When the Ti3CN2 (10-10) surface [P-3m1, no. 164] (t_film = 5.2 Å) is calculated with DFT (PBEsol), the work function is 3.81 eV. We ran DFT (PBE) on the As(Si) defect (next to 1 C) in CSi2 [C2/m, no. 12] (6.25% As-doped) and found that its lattice constant a is 11.33 Å, its lattice constant b is 3.279 Å, its lattice constant c is 4.881 Å, its mean distance from the doped site to its nearest neighbour is 2.148 Å and its change in volume per atom is 1.379 %.